Formula & Space group & Theory & Result \\
\hline
Ag$_{2}$AsHSe$_{4}$ & P1, no. 1 & r2SCAN meta-GGA & hole mass (at 12° from [111]) 0.78 m_e; hole mass (at 11° from [10−1]) 1.3 m_e; hole mass (at 12° from [1−11]) 3.1 m_e \\
NaBaMoF$_{6}$ & P312, no. 149 & r²SCAN+U & electrons per atom (filled shells, Ba 5p) 5.9; band centre from the valence band top (filled shells, Ba 5p) -11.23 eV; electrons per atom (filled shells, Mo 4d) 3.8; band centre from the valence band top (filled shells, Mo 4d) -2.35 eV; electrons per atom (filled shells, F 2p) 5.7; band centre from the valence band top (filled shells, F 2p) -4.10 eV \\
Na$_{3}$TlY$_{2}$O$_{6}$ & C2/m, no. 12 & r2SCAN meta-GGA & electrons per atom (filled shells, O 2p) 5.0; band centre from the valence band top (filled shells, O 2p) -1.24 eV \\
La$_{3}$PdCu$_{2}$In$_{3}$ & P$\bar{6}$2m, no. 189 & r2SCAN meta-GGA & unscreened plasma energy of free electrons 2.99 eV; least unscreened plasma energy over polarisations 2.34 eV; lowest plasmon 11.83 eV; sunlight absorbed by an opaque piece 43 %; daylight through a 10 nm film 21 %; width of hyperbolic range 0.00 eV \\